r2SCAN+rVV10 predicts that the (10-2) face of C4H14F2N2O10P2U2 (P-1, no. 2) (OF termination above 2 H) has an outward relaxation of surface O atoms relative to the slab center of -0.72 Å and an outward relaxation of surface F atoms relative to the slab center of 0.35 Å. r2SCAN gives the (110) face of B1 RbF (RbF termination above RbF) an outward relaxation of surface Rb atoms relative to the slab center of -0.06 Å and an outward relaxation of surface F atoms relative to the slab center of -0.15 Å. r2SCAN predicts that the (001) face of Hf2Pt2InSb (I-42d, no. 122) (half a layer of Pt termination above Hf2InSb) has an outward relaxation of surface Pt atoms relative to the slab center of -0.37 Å. r2SCAN gives the (100) face of Y4GeO8 (Pnma, no. 62) (2 O termination above Y and Ge) an outward relaxation of surface O atoms relative to the slab center of 0.08 Å. r2SCAN predicts that the (0001) face of Rb2PbCr2O8 (R-3m, no. 166) (Rb termination above 3 O) has an outward relaxation of surface Rb atoms relative to the slab center of -0.10 Å. r2SCAN+U predicts that the (010) face of LiLa4NiO8 (Cmmm, no. 65) (2 O termination above 2 La) has an outward relaxation of surface O atoms relative to the slab center of -0.05 Å. r2SCAN predicts that the (110) face of Al2GeS (I-42d, no. 122) (Al2GeS termination above Al2GeS) has an outward relaxation of surface Al atoms relative to the slab center of -0.48 Å, an outward relaxation of surface S atoms relative to the slab center of -0.05 Å and an outward relaxation of surface Ge atoms relative to the slab center of 0.47 Å. r2SCAN+U gives the (01-1) surface of Zr2MoO6 (P-1) (ending in O over O and Zr2MoO2) an outward relaxation of surface O atoms relative to the slab center of 0.13 Å. r2SCAN gives the (001) face of Fe2AlGe (P4/mmm, no. 123) (half a layer of Fe termination above AlGe) an outward relaxation of surface Fe atoms relative to the slab center of -0.31 Å. r2SCAN gives the (10-1) face of double perovskite Ca2InNbO6 (O termination above O, O and Ca) an outward relaxation of surface O atoms relative to the slab center of -0.24 Å. r2SCAN gives the (100) face of CsSi(P2O7)F (P21, no. 4) (O termination above F, O and Si) an outward relaxation of surface O atoms relative to the slab center of 0.16 Å. r2SCAN+rVV10 gives the (31-2) surface of SbSe2 (C2/m) (ending in Se over Se, Se and SbSe) an outward relaxation of surface Se atoms relative to the slab center of 0.01 Å. r2SCAN gives the (110) surface of rock-salt ThC (Fm-3m) (ending in half a plane of ThC over ThC) an outward relaxation of surface Th atoms relative to the slab center of -0.27 Å and an outward relaxation of surface C atoms relative to the slab center of -0.42 Å. r2SCAN+U gives the (010) face of Ba3CoRu2O9 (Cmcm, no. 63) (half a layer of Ba2Co2 termination above O) an outward relaxation of surface Co atoms relative to the slab center of -0.60 Å and an outward relaxation of surface Ba atoms relative to the slab center of -0.15 Å. r2SCAN predicts that the (11-2) surface of Ni3Pd7 (C2/m) (ending in Ni3Pd7 over Ni3Pd7) has an outward relaxation of surface Pd atoms relative to the slab center of 0.00 Å and an outward relaxation of surface Ni atoms relative to the slab center of -0.11 Å. r2SCAN gives the (213) face of YPS4 (I41/acd, no. 142) (S (out of PS) termination above 2 S (out of Y2S2), S, 2 S, 2 Y (out of Y2S2), P (out of PS) and P3S3) an outward relaxation of surface S atoms relative to the slab center of -0.40 Å.